{"compound": "ordered InP0.75As0.25", "space_group": "Cm", "system": "(010) surface, thickness t = 10.5 Å", "method": "DFT (PBEsol)", "E_vac − E_CBM [eV]": 4.05}
{"compound": "CrSBr", "space_group": "Pmmn", "system": "atomically thin sheet, 1 ML", "method": "DFT-LDA", "E_vac − E_CBM [eV]": 5.47}
{"compound": "ZnSiN2", "space_group": "R3m", "system": "(11-20) surface, thickness t = 9.2 Å", "method": "PBEsol+D3(BJ)", "E_vac − E_CBM [eV]": 4.35}
{"compound": "ZrSn2SeS5", "system": "sheet", "method": "HSE03", "remark": "doubtful", "E_vac − E_CBM [eV]": 5.45}
{"compound": "ordered GaSe0.5S0.5", "system": "neutral S-site vacancy (V_S) in a sheet, cell size N_atoms = 36", "method": "DFT (PBE)", "remark": "doubtful", "E_vac − E_CBM [eV]": 4.82}
{"compound": "BiSbTe3", "system": "atomically thin sheet", "method": "SCAN", "E_vac − E_CBM [eV]": 4.50}
{"compound": "rhombohedral BiAlO3", "space_group": "R3c", "system": "(11-20) surface, thickness t = 10.7 Å", "method": "optB88-vdW", "E_vac − E_CBM [eV]": 3.96}
{"compound": "ordered In0.4Al0.6As0.8Sb0.2", "space_group": "R3m", "system": "(11-20) surface, thickness t = 6.3 Å", "method": "DFT-LDA", "E_vac − E_CBM [eV]": 4.90}